{"compound": "cubic Ca3Mo2Si3O12", "space_group": "Ia-3d, No. 230", "method": "r2SCAN+U", "Bader volume averaged over Ca sites [Å³]": 11.4, "Bader volume averaged over Mo sites [Å³]": 12.3, "Bader volume averaged over Si sites [Å³]": 2.9, "Bader volume averaged over O sites [Å³]": 13.7}
{"compound": "trigonal CaIrSiO6", "space_group": "P-31c, No. 163", "method": "r²SCAN", "net magnetic moment μ [μ_B/atom]": 0.00}
{"compound": "Hf3C2N", "space_group": "Immm", "method": "r²SCAN", "L*": 58, "CIELAB red-green coordinate a*": 3, "b* value": -4, "C* (CIELAB color)": 5}
{"compound": "monoclinic RaLaBr4", "space_group": "C2/c, No. 15", "method": "r2SCAN+rVV10", "total DOS at the Fermi energy calculated with SOC [per eV per atom]": 0.09}
{"compound": "monoclinic La5Ni5Zn2", "space_group": "C2/m, No. 12", "method": "r²SCAN", "first-neighbor distance r(Ni–Ni) [Å]": 2.50, "minimum nickel–zinc bond distance d_min [Å]": 2.50, "minimum lanthanum–nickel bond distance d_min [Å]": 2.79}
{"compound": "tetragonal SrVP", "space_group": "P4/nmm, No. 129", "method": "r2SCAN+rVV10", "spectral reflectance R(λ) at 450 nm [%]": 36, "spectral reflectance R(λ) at 550 nm [%]": 39, "spectral reflectance R(λ) at 633 nm [%]": 40, "spectral reflectance R(λ) at 650 nm [%]": 39}
{"compound": "tetragonal LaCoGeN", "space_group": "P4/nmm, No. 129", "method": "r²SCAN", "elastic shear modulus [GPa]": 72.7, "Young's modulus [GPa]": 187, "Poisson ratio": 0.28, "theoretical density [g/cc]": 7.45, "inverse volume compressibility [GPa]": 144, "universal elastic anisotropy (A_U)": 0.07}
{"compound": "rhombohedral NiFeO3", "space_group": "R3, No. 146", "method": "r2SCAN+U", "saturation magnetization [T]": 0.48}
{"compound": "rhombohedral Pt3GaO8", "space_group": "R-3m, No. 166", "method": "r2SCAN+rVV10", "computed band gap in the semiconducting spin channel [eV]": 2.32}
{"compound": "hexagonal MgIrB", "space_group": "P-6m2, No. 187", "method": "r²SCAN", "plasma frequency [eV]": 7.06, "root mean square (RMS) electron velocity on the Fermi surface [×10⁵ m/s]": 10.3, "electrical resistivity times electron MFP [×10⁻¹⁶ Ω m²]": 11.0, "minimum plasma frequency [eV]": 6.55, "maximum plasma energy ħω_p [eV]": 7.30, "product of resistivity and electron mean free path along the most favourable axis [×10⁻¹⁶ Ω m²]": 10.3}
{"compound": "tetragonal Mn6CoNi", "space_group": "P4/mmm, No. 123", "method": "r²SCAN", "stiffness matrix element C11 [GPa]": 246, "stiffness matrix element C12 [GPa]": 15.8, "stiffness matrix element C13 [GPa]": 84.4, "stiffness matrix element C33 [GPa]": 185, "stiffness matrix element C44 [GPa]": 122, "stiffness matrix element C66 [GPa]": 46.4}
{"compound": "tetragonal MoAuAl2", "space_group": "P4/mmm, No. 123", "method": "r²SCAN", "L*": 73, "CIELAB red-green coordinate a*": 1, "b* value": 4, "C* (CIELAB color)": 4}